Compound, Symmetry, Functional, Spin-phonon shift at the Brillouin zone centre [cm^-1], Lowest Γ-point optical phonon frequency across both magnetic orders [cm^-1]
tetragonal lithium cobalt iron oxide (LiCo2FeO4), I-42m, r2SCAN, 16, 149